a-InGaZnO$_{4}$ (cooling rate 270 K/ps), O atom (bonded to 2 In and 1 Zn; 3.78 Å from the defect) at interstitial H (charge +1; as a hydroxyl; nearest metals Ga at 2.3 Å, Zn at 2.5 Å, Zn at 2.6 Å, Ga at 2.6 Å and Zn at 2.8 Å) by r2SCAN (remark: such values missed their lab check; a learned potential made the glass; includes a lasting rearrangement of the glass) => quadrupole coupling C_Q of ¹⁷O 3.71 MHz, field-gradient asymmetry η 0.29